Calculated properties

crystal & case & method & remark & result \\
\hline
β-Si$_3$N$_4$(0001) surface with 6.0 NH$_2$/nm² and 6.0 NH/nm² & reaction N-H* + B(OEt)3 → N-B(OEt)2* + EtOH (first ligand exchange), 1.50 nm² cell & rev-vdW-DF2//r2SCAN+rVV10 & not checked against measurements & E$_{ads}$ before reaction (negative = bound) -0.68 eV; reaction energy from separated reactants to separated products 0.10 eV; energy of the separated products relative to the separated reactants for the best site identified 0.00 eV; energy of reaction with all products still adsorbed, relative to the isolated reactants -0.34 eV; desorption energy of the gaseous byproduct 0.45 eV \\
H-terminated (110) face of diamond & reaction SiH3(g) + H* → SiH4(g) (abstraction by a radical) at a surface C atom, 1.07 nm² cell & rev-vdW-DF2//r2SCAN+rVV10 & not checked against measurements & reactant adsorption energy (negative if bound) -0.23 eV; reaction energy from separated reactants to separated products 0.23 eV; E(adsorbed products) − E(separated reactants), before desorption -0.02 eV; desorption energy E$_{des}$ (gaseous product) 0.25 eV \\
α-cristobalite SiO$_2$(101) with single silanols (one OH per surface Si) at 4.9 per nm² & reaction O-AlEt2* + O3 → O-AlEt(OOOEt)* (oxidant's insertion; following O-H* + AlEt3 → O-AlEt2* + C2H6; the grafted Al is bonded to one O and one OH of the surface), 1.63 nm² cell & HSE06-D3(BJ)//r2SCAN+rVV10 & not checked against measurements; an electron probably moves on adsorption; the surface has already gained unpaired spins & reactant adsorption energy (negative if bound) -1.24 eV \\
Ge(100)-(2×1), with one H on each dimer atom & reaction Ge-H* + Ta(NMe2)5 → Ge-NMe2* + TaH(NMe2)4 (ligand's swap with surface hydrogen), 1.28 nm² cell & r2SCAN+rVV10 & not checked against measurements & reactant adsorption energy (negative if bound) -0.84 eV; reaction energy from separated reactants to separated products 0.50 eV; E(adsorbed products) − E(separated reactants), before desorption -0.20 eV; desorption energy E$_{des}$ (gaseous product) 0.70 eV \\
hydroxylated α-phase Al$_2$O$_3$(0001) at 15.3 bridging OH per nm² & reaction O-H* + In(acac)3 → O-In(acac)2* + Hacac (first ligand exchange), 1.37 nm² cell & HSE06-D3(BJ)//r2SCAN+rVV10 & not checked against measurements & E$_{ads}$ before reaction (negative = bound) -2.01 eV; reaction energy from separated reactants to separated products -0.67 eV; energy of the separated products relative to the separated reactants for the best site identified -1.17 eV; energy of reaction with all products still adsorbed, relative to the isolated reactants -1.02 eV; desorption energy of the gaseous byproduct 0.35 eV \\
clean Ta(110) & reaction InMe3 → InMe2* + Me* (dissociative adsorption), 1.23 nm² cell & rev-vdW-DF2//r2SCAN+rVV10 & not checked against measurements & reactant adsorption energy (negative if bound) -2.04 eV; E$_{rxn}$ (product vs. separated reactants) -3.00 eV; best-site reaction energy, separated reactants to product (best of the sites found) -3.13 eV \\
H-Si(110) surface with each top Si atom singly terminated & etch step (*Si)(*SiH)2Si• + HBr(g) → (*Si)(*SiH)2SiBr + H(g) (the dangling bond taking Br from HBr), 1.25 nm² cell & r2SCAN+rVV10 & not checked against measurements & E$_{ads}$ of the reactant (negative if bound) -0.30 eV; reaction energy from separated reactants to separated products 0.28 eV; reaction energy ΔE$_r$ (free reactants to adsorbed products, desorption excluded) 0.28 eV; desorption energy E$_{des}$ of the volatile product 0.00 eV \\
otherwise uncovered (11$\bar{2}$0) surface of InN & reaction H2O(g) + CH3* → OH* + CH4(g) (exchange with a surface group; the molecule's H atom bonds to the surface group's C atom, and the rest of the molecule stays on the surface) at a surface In atom, a neighbouring N bears H, 1.40 nm² cell & r2SCAN+rVV10 & not checked against measurements & reactant adsorption energy (negative if bound) -1.44 eV; reaction energy from separated reactants to separated products -0.25 eV \\
InP(110) clean surface & reaction SiH3(NiPr2) → SiH3* + NiPr2* (dissociative adsorption), 1.47 nm² cell & rev-vdW-DF2//r2SCAN+rVV10 & not checked against measurements & reactant adsorption energy (negative if bound) -0.70 eV; E$_{rxn}$ (product vs. separated reactants) -0.26 eV; best-site reaction energy, separated reactants to product (best of the sites found) -0.35 eV \\
TiN(100) clean surface & reaction H2O → OH* + H* (dissociative adsorption), 1.16 nm² cell & rev-vdW-DF2//r2SCAN+rVV10 & not checked against measurements; its electronic state is in doubt & reactant adsorption energy (negative if bound) -0.61 eV; E$_{rxn}$ (product vs. separated reactants) -0.40 eV \\
otherwise clean InSb(110) & reaction H2(g) + CH3* → H* + CH4(g) (exchange with a surface group; the molecule's H atom bonds to the surface group's C atom, and the rest of the molecule stays on the surface) at a surface In atom, a neighbouring Sb bears H, 1.80 nm² cell & RPBE//r2SCAN+rVV10 & not checked against measurements & reactant adsorption energy (negative if bound) 0.04 eV; reaction energy from separated reactants to separated products -0.31 eV; E(adsorbed products) − E(separated reactants), before desorption -0.20 eV; desorption energy E$_{des}$ (gaseous product) -0.11 eV \\
4H-SiC(000$\bar{1}$):H (1 H per top C) & etch step (*Si)3CH + HCl(g) → (*Si)3CCl + H2(g) (HCl replacing H), 0.98 nm² cell & HSE06-D3(BJ)//r2SCAN+rVV10 with a ωB97M-V cluster correction & not checked against measurements; on the hexagonally stacked one of this polytype's two terraces & E$_{ads}$ of the reactant (negative if bound) -0.20 eV; reaction energy from separated reactants to separated products 0.69 eV; reaction energy ΔE$_r$ (free reactants to adsorbed products, desorption excluded) 0.62 eV; desorption energy E$_{des}$ of the volatile product 0.07 eV \\
GaN(10$\bar{1}$0) with NH$_2$ on every surface Ga and H on every surface N, one per atom & reaction N-GaMe2* + NH2 → N-GaMe(NH2)* + Me (ligand's substitution by a radical; following N-H* + GaMe3 → N-GaMe2* + CH4; the grafted Ga is bonded to one N and one NH2 of the surface), 0.99 nm² cell & r2SCAN+rVV10 & not checked against measurements & reactant adsorption energy (negative if bound) -0.22 eV; reaction energy from separated reactants to separated products -0.88 eV; E(adsorbed products) − E(separated reactants), before desorption -1.12 eV; desorption energy E$_{des}$ (gaseous product) 0.24 eV \\
clean β-Ga$_2$O$_3$(010) & ligand transfer O* + TiF4 → O-TiF3* + F*, which hands F to a top Ga atom (originally bonded to 3 O), 1.37 nm² cell & HSE06-D3(BJ)//r2SCAN+rVV10 & not checked against measurements; the surface is metastable, as it has a lower form & reactant adsorption energy before reaction (negative means binding) -2.99 eV; product energy with respect to the separated reactants -3.10 eV \\
HfO$_2$(001) (monoclinic phase, bare surface) & etch step CH2F2(g) → CH2F (on 1 Hf and 1 O) + F (on 2 Hf), with the surface's Hf-O parted (CH2F2 breaking its C-F bond), 1.06 nm² cell & ωB97M-V//r2SCAN+rVV10 & not checked against measurements; the surface is metastable, as it has a lower form & reactant adsorption energy before reaction (negative means binding) -0.82 eV; product energy with respect to the separated reactants -3.50 eV \\
bare IrO2(110) & etch step *Ir + *OH + HF(g) → *Ir-F + H2O(g) (HF turning OH into H2O; once the site has reacted with 1 HF), 1.20 nm² cell & RPBE//r2SCAN+rVV10 & not checked against measurements & reactant adsorption energy before reaction (negative means binding) -0.52 eV; ΔE (separated reactants → separated products, best site) 0.34 eV \\
(0001) surface of LaF$_3$ & ligand transfer F* + AlCl2(CH3) → Cl* + AlFCl(CH3), which hands Cl to a top La atom (originally bonded to 9 F), 1.33 nm² cell & ωB97M-V//r2SCAN+rVV10 & not checked against measurements & reactant adsorption energy before reaction (negative means binding) -2.22 eV \\
otherwise clean AlSb(110) & reaction PH3(g) + CH3* → PH2* + CH4(g) (exchange with a surface group; the molecule's H atom bonds to the surface group's C atom, and the rest of the molecule stays on the surface) at a surface Al atom, a neighbouring Sb bears H, 1.61 nm² cell & ωB97M-V//r2SCAN+rVV10 & not checked against measurements & reactant adsorption energy (negative if bound) -1.06 eV; reaction energy from separated reactants to separated products -0.27 eV; E(adsorbed products) − E(separated reactants), before desorption -0.58 eV; desorption energy E$_{des}$ (gaseous product) 0.31 eV \\
hydroxylated bixbyite In$_2$O$_3$(111) (3.4 bridging OH nm⁻²) & reaction O-H* + InCl3 → O-InCl2* + HCl (first ligand exchange), 1.78 nm² cell & RPBE//r2SCAN+rVV10 & not checked against measurements & reactant adsorption energy (negative if bound) -0.97 eV; reaction energy from separated reactants to separated products 0.50 eV; ΔE$_{rxn}$ from the separated reactants to the separated products, at the most favourable site found -0.09 eV; E(adsorbed products) − E(separated reactants), before desorption 0.41 eV; desorption energy E$_{des}$ (gaseous product) 0.09 eV \\
GaF3(01-12) at its fivefold site & ligand transfer F* + AlH(CH3)2 → H* + AlF(CH3)2, which hands H to a top Ga atom (originally bonded to 5 F), 2.01 nm² cell & RPBE//r2SCAN+rVV10 & not checked against measurements & reactant adsorption energy before reaction (negative means binding) -1.75 eV; reaction energy from the separated reactants to the separated products -0.96 eV; energy of the adsorbed products relative to the separated reactants, before desorption -1.46 eV; desorption energy of the product molecule 0.50 eV \\
Si(110) with H termination away from the reaction site & reaction C2H4(g) → C2H4* (addition to dangling bonds; one C atom bonds to each site) at two top atoms that face each other across a trough (bare Ge and bare Ge), 1.25 nm² cell & RPBE//r2SCAN+rVV10 & not checked against measurements & reactant adsorption energy (negative if bound) 0.17 eV; E$_{rxn}$ (product vs. separated reactants) -1.49 eV \\
clean AlAs(001)-c(4×4)β & reaction In(CH3)3(g) → In(CH3)2* + CH3* (dissociative adsorption) at the two atoms of one dimer (bare As and bare As), the dimer is the middle one of its block, 1.28 nm² cell & rev-vdW-DF2//r2SCAN+rVV10 & not checked against measurements & E$_{ads}$ before reaction (negative = bound) -0.52 eV; E$_{product}$ − E$_{separated}$ reactants at the lowest-energy site found -1.43 eV \\
ZrO$_2$(001) (monoclinic phase, bare surface) & etch step CCl4(g) → CCl3 (near the surface, with no covalent bond to it) + Cl (on 2 Zr), where the CCl3 is held as a cation (CCl4 breaking its C-Cl bond), 1.07 nm² cell & RPBE//r2SCAN+rVV10 & not checked against measurements; the surface is metastable, as it has a lower form & reactant adsorption energy before reaction (negative means binding) 0.36 eV; product energy with respect to the separated reactants 1.12 eV \\
clean Rh(111) & reaction NH3 → NH2* + H* (dissociative adsorption), 0.99 nm² cell & rev-vdW-DF2//r2SCAN+rVV10 & not checked against measurements; its electronic state is in doubt; r2SCAN+rVV10's magnetism here may be an artefact & reactant adsorption energy (negative if bound) -1.13 eV; E$_{rxn}$ (product vs. separated reactants) -0.96 eV \\
hydroxyl-terminated hexagonal La$_2$O$_3$(0001) with a surface OH density of 10.0 nm⁻² & reaction O-H* + SiH3(NiPr2) → O-SiH3* + HNiPr2 (first ligand exchange), 1.20 nm² cell & rev-vdW-DF2//r2SCAN+rVV10 & not checked against measurements & reactant adsorption energy (negative if bound) -0.68 eV; reaction energy from separated reactants to separated products -1.01 eV; E(adsorbed products) − E(separated reactants), before desorption -1.33 eV; desorption energy E$_{des}$ (gaseous product) 0.32 eV \\
bare α-MoO3(010) & ligand transfer O* + CH3COCl → O-CO(CH3)* + Cl*, which hands Cl to a top Mo atom (originally bonded to 6 O), 1.29 nm² cell & ωB97M-V//r2SCAN+rVV10 & not checked against measurements; the slab may be too thin & reactant adsorption energy before reaction (negative means binding) -0.41 eV; product energy with respect to the separated reactants 0.52 eV \\